Task: estimate the detailed balance with unit sticking on RPBE//rev-vdW-DF2 result for NO adsorbed on the Si-terminated NiSi₂(111) surface (remark: the same calculation in rev-vdW-DF2 missed its lab check on binding energies; the surface itself rearranges).
Answer: log10 of the rate constant for desorption in s⁻¹ at 200 °C 7.6, log10 of the rate constant for desorption in s⁻¹ at 300 °C 9.3 and log10 of the rate constant for desorption in s⁻¹ at 400 °C 10.4

Q: What does detailed balance with unit sticking on rev-vdW-DF2 give for SiH₃Cl(ads) on Cu(111) (remark: this method missed its lab check on binding energies)?
A: The log10 of the rate constant for desorption in s⁻¹ at 200 °C is 12.0, the log10 of the rate constant for desorption in s⁻¹ at 300 °C is 12.7 and the log10 of the rate constant for desorption in s⁻¹ at 400 °C is 13.1.

Task: estimate the detailed balance with unit sticking on rev-vdW-DF2 result for SiH₂I₂ adsorbate on the silicon-terminated (112) face of tetragonal-phase WSi₂ (remark: this method missed its lab check on binding energies).
Answer: log10 of the rate constant for desorption in s⁻¹ at 200 °C 10.7, log10 of the rate constant for desorption in s⁻¹ at 300 °C 11.7 and log10 of the rate constant for desorption in s⁻¹ at 400 °C 12.3

Task: estimate the detailed balance with unit sticking on r2SCAN+rVV10//rev-vdW-DF2 result for AlH(CH₃)Br on the mixed aluminum/scandium-terminated Al₃Sc (111) surface (remark: the same calculation in rev-vdW-DF2 missed its lab check on binding energies; some starts fell apart, so it may be short-lived).
Answer: log10 of the rate constant for desorption in s⁻¹ at 200 °C -3.0, log10 of the rate constant for desorption in s⁻¹ at 300 °C 0.5 and log10 of the rate constant for desorption in s⁻¹ at 400 °C 2.9

Q: What does detailed balance with unit sticking on RPBE//rev-vdW-DF2 give for CH3CH(CH3)NH2 adsorbed on Rh(111) (remark: the same calculation in rev-vdW-DF2 missed its lab check on binding energies)?
A: The log10 of the rate constant for desorption in s⁻¹ at 200 °C is 12.8, the log10 of the rate constant for desorption in s⁻¹ at 300 °C is 13.4 and the log10 of the rate constant for desorption in s⁻¹ at 400 °C is 13.9.

Task: estimate the detailed balance with unit sticking on rev-vdW-DF2 result for CH₃F(ads) on Co(0001) (remark: this method missed its lab check on binding energies).
Answer: log10 of the rate constant for desorption in s⁻¹ at 200 °C 12.4, log10 of the rate constant for desorption in s⁻¹ at 300 °C 12.6 and log10 of the rate constant for desorption in s⁻¹ at 400 °C 12.7

Q: What does detailed balance with unit sticking on rev-vdW-DF2 give for CH3F adsorbed on Si-terminated IrSi(011) (axes b < a < c) (remark: this method missed its lab check on binding energies)?
A: The log10 of the rate constant for desorption in s⁻¹ at 200 °C is 11.6, the log10 of the rate constant for desorption in s⁻¹ at 300 °C is 12.0 and the log10 of the rate constant for desorption in s⁻¹ at 400 °C is 12.3.

Task: estimate the detailed balance with unit sticking on optB88-vdW//rev-vdW-DF2 result for CH₃CH(CH₃)CH₂CH(CH₃)CH₃(ads) on Ru(101̄1) (remark: the same calculation in rev-vdW-DF2 missed its lab check on binding energies).
Answer: log10 of the rate constant for desorption in s⁻¹ at 200 °C 7.4, log10 of the rate constant for desorption in s⁻¹ at 300 °C 9.0 and log10 of the rate constant for desorption in s⁻¹ at 400 °C 10.1